DFT results

Compound  System  Theory  Remark  Shortest bond between an Mo atom of the adsorbate and an Mo atom of the surface [angstrom]  Shortest Br-Mo distance (adsorbate Br, surface Mo) [angstrom]  Maximum Mo-Br bond length within the adsorbate [angstrom]
MoBr3 on N/Mo(110) at an N precoverage of 8.0 atoms/nm²  in-plane cell area 1.12 nm²  rev-vdW-DF2  an adsorbed state may be short-lived  2.64  2.71  2.68